Calculated properties

crystal  case  functional  remark  Em (long-range, from the deepest site), q = +1 [eV]
interstitial H in amorphous Sn-Zn oxide (Sn:Zn = 1:1)  155-atom sample no. 4  DD-PBE0  a learned potential made the glass; the activation energy is too high, to judge by measurements on In-Ga-Zn oxides  1.32
a-In-W-O (In:W = 14:1) containing an H_i defect  mean of the samples  HISS  a learned potential made the glass; the activation energy is too high, to judge by measurements on In-Ga-Zn oxides  1.42